r2SCAN meta-GGA predicts that YCuS2 (P3m1) (element: Cu) has a partial atomic volume of the most easily extracted copper atom of -0.7 Å^3 and a M_tot(cell with one Cu atom removed) − M_tot(pristine cell) of 0.00 Bohr magnetons.